Simulation summary

| crystal | space group | case | functional | G_H [GPa] | E_VRH [GPa] | second-order elastic constant C11 [GPa] | second-order elastic constant C12 [GPa] | second-order elastic constant C13 [GPa] |
|---|---|---|---|---|---|---|---|---|
| Sr2HfZrO6 | P4/mmm | on the lattice of Ba2HfZrO6 | PBEsol | 91.91 | 227.7 | 307.0 | 64.45 | 64.46 |